Tl2Pb2S3 (C2/c) / DFT-HSE06 / computed minimum direct energy gap 1.50 eV
FeB-type CuLa / DFT-r2SCAN / formation energy -0.16 eV per atom
defect chalcopyrite cadmium aluminum selenide (I-4) / DD-r2SCANH with spin-orbit coupling / DD-r2SCANH minimum direct gap minus fundamental gap 0.00 eV
Ag3Au2Cu3S4 (R-3m) / r2SCANh / V/N 20.0 Å³/atom
CsAgLaCl5 (Ima2) / r2SCAN+rVV10 / density ρ 4.16 g/cm³ / cohesive energy per atom 4.02 eV per atom
vanadium dibromide (R-3m) / r2SCAN+rVV10 / site magnetic moment (max.) 2.52 Bohr magnetons / volume magnetization μ_0M 0.00 T / energetic preference for ferromagnetism over the lowest-lying alternative ordering -36 meV per magnetic atom
perovskite KCuF3 (I4/mcm) / DFT-r2SCAN / site magnetic moment (max.) 0.73 Bohr magnetons / volume magnetization μ_0M 0.00 T / energetic preference for ferromagnetism over the lowest-lying alternative ordering -51.9 meV per magnetic atom; vs measured: ordered moment = 0.48 μB (polytype a, for Cu)
LiO4TiV (P4_1) / r2SCAN+U / magnetic moment 0.00 μB per atom